When the reaction H2O* + I* → HI* + OH* on W(110) is calculated with non-spin-polarized r2SCAN+rVV10//rev-vdW-DF2 in VASP (remark: the same calculation in rev-vdW-DF2 missed its lab check; these minima needn't be the lowest), the activation barrier of the forward step, referenced to the local minimum just before the saddle point is 1.053 eV and the reverse activation energy relative to the adjacent product-side local minimum is 0.017 eV.
We ran non-spin-polarized r2SCAN+rVV10//rev-vdW-DF2 in VASP on SiBr3Cl(ads) → SiBr2Cl(ads) + Br(ads) on HfSi(210) (remark: the same calculation in rev-vdW-DF2 missed its lab check; these minima needn't be the lowest) and found that its activation barrier of the forward step, referenced to the local minimum just before the saddle point is 0.202 eV and its reverse activation energy relative to the adjacent product-side local minimum is 1.454 eV.
When CH3CH(CH3)CH(CH3)CH3(ads) → CH3CH(CH3)C(CH3)CH3(ads) + H(ads) on RuAl(110) is calculated with non-spin-polarized r2SCAN+rVV10//rev-vdW-DF2 in VASP (remark: the same calculation in rev-vdW-DF2 missed its lab check; these minima needn't be the lowest), the activation barrier of the forward step, referenced to the local minimum just before the saddle point is 0.963 eV and the reverse activation energy relative to the adjacent product-side local minimum is 0.556 eV.
When the reaction AlH2(N(CH3)2)* → AlH(N(CH3)2)* + H* on Ni2Al3(10-11) is calculated with non-spin-polarized r2SCAN+rVV10//rev-vdW-DF2 in VASP (remark: the same calculation in rev-vdW-DF2 missed its lab check; these minima needn't be the lowest), the activation barrier of the forward step, referenced to the local minimum just before the saddle point is 0.276 eV and the reverse activation energy relative to the adjacent product-side local minimum is 0.157 eV.
We ran non-spin-polarized r2SCAN+rVV10//rev-vdW-DF2 in VASP on the reaction AlH(CH3)I* → AlHI* + CH3* on θ-CuAl2(101) (remark: the same calculation in rev-vdW-DF2 missed its lab check; these minima needn't be the lowest) and found that its activation barrier of the forward step, referenced to the local minimum just before the saddle point is 0.013 eV and its reverse activation energy relative to the adjacent product-side local minimum is 0.185 eV.
When the reaction CNH2* → NH2* + C* on NiSi(010) is calculated with non-spin-polarized r2SCAN+rVV10//rev-vdW-DF2 in VASP (remark: the same calculation in rev-vdW-DF2 missed its lab check; these minima needn't be the lowest), the activation barrier of the forward step, referenced to the local minimum just before the saddle point is 0.519 eV and the reverse activation energy relative to the adjacent product-side local minimum is 1.476 eV.
When the reaction AlCpCl* → AlCl* + (Cp)* on D023-ZrAl3(110) is calculated with non-spin-polarized r2SCAN+rVV10//rev-vdW-DF2 in VASP (remark: the same calculation in rev-vdW-DF2 missed its lab check; these minima needn't be the lowest), the activation barrier of the forward step, referenced to the local minimum just before the saddle point is 0.321 eV and the reverse activation energy relative to the adjacent product-side local minimum is 0.104 eV.